Calculated properties

Task: estimate the r2SCAN on HSE06 geometries result for a nearest-neighbor Fe(Ga)–B(Ga) pair in wurtzite GaN [P6₃mc, No. 186] (charge 0, spin 5/2, about C1 symmetry, nucleus: Fe with 4 N at 1.95 to 2.02 Å, part of the defect and with the most spin) (remark: transition-metal guests' couplings missed their lab check; the orbital term is left out, and may be large).
Answer: ⁵⁷Fe Fermi contact coupling -10.7 MHz and iron-57 axial hyperfine constant (A∥ − A_iso)/2 -0.17 MHz